{"compound": "CdI2-type SiS2", "system": "+0.75% strain applied along the [11-20] axis", "method": "rev-vdW-DF2", "strain energy [meV/atom]": 0.588, "axial stress under uniaxial loading (tensile positive) [GPa]": 1.362}
{"compound": "Rb4OBrI", "space_group": "I4mm", "method": "HSE06", "average electron effective mass [m_0]": 0.38}
{"compound": "Hf3Ni2Ga", "space_group": "P4/mmm", "method": "HSE06", "bulk modulus [GPa]": 136}
{"compound": "BaSrSn", "space_group": "P4/nmm", "method": "HSE12", "calculated E_g^dir [eV]": 0.664}
{"compound": "MgCdSeTe", "space_group": "R3m", "system": "at 1 GPa", "method": "HSE06", "calculated E_g^dir [eV]": 1.843}
{"compound": "Ta4Nb4MnFe", "space_group": "Cmmm", "system": "+0.8% strain applied along the [010] axis", "method": "MACE-MPA-0 (machine-learned potential)", "strain energy [meV/atom]": 0.698, "axial stress under uniaxial loading (tensile positive) [GPa]": 1.682}
{"compound": "CeCuGe", "space_group": "P6_3/mmc", "method": "r2SCAN", "remark": "without LO-TO splitting", "highest optical phonon frequency at Γ [cm^-1]": 216}
{"compound": "Sc2AuAl", "space_group": "P4/mmm", "method": "LAK", "calculated energy band gap [eV]": 0.00}